First-principles data

RPBE ΔSCF on r2SCAN+rVV10 geometries run on bare Ta(110), Cl atom (bonded to 3 Ta of the surface; one of 2 alike) of the adsorbed product of the step SiH2Cl* → SiH2* + Cl* (earlier: SiH2Cl2 dissociates at its bond to Cl), coverage 0.81 per nm² (remark: not checked against measurements; the product may have lower forms) finished: core-level Cl 2p3/2 binding-energy shift (relative to Cl bonded to Si in gaseous SiH2Cl2, after adding the adsorbate-free surface's work function) = -1.99 eV
HSE06 ΔSCF run on m-HfO2(001) on a-SiO2, O atom (bonded to 2 Si at 1.61 to 1.63 Å with an angle of 149°; 3.4 Å from the defect's centre; 1.4 Å into the amorphous SiO2 from the interface) at an O vacancy (charge 0; 4.6 Å into the amorphous SiO2 from the interface) in a stack (remark: atoms' shifts narrowly missed their lab check; one small model of the interface; includes this model's interface dipole) finished: core-level O 1s binding-energy shift (relative to the mean line inside the monoclinic HfO2 without the defect) = 1.37 eV
PBE0-D3(BJ)/SMD//B3LYP-D4 run on aqueous cleavage of the Si-H bond of SiH-H on an edge of a ten-atom cage cut from silicon and capped with H, as on a (100) face (a cluster model of silicon) by OH⁻ with N(CH3)4⁺, microsolvated by 3 additional H2O, c(preassociated etchant) = 1 mol/L, competing associative path, not the lowest path found (remark: this method missed its lab check) finished: Gibbs energy barrier at 25 °C (largest rise from the reactants or any minimum reached first) = 53.4 kJ/mol
RPBE//rev-vdW-DF2 run on decomposition of surface-bound SiH3Cl to surface-bound SiH2Cl and H on Si-terminated PtSi(011) (b < a < c) bearing an Si precoverage of 15.8 per nm², 1.58 nm² of surface per periodic cell (remark: the search may have missed a lower arrangement of the layer) finished: energy of the transition state relative to the gas-phase reactant = 0.77 eV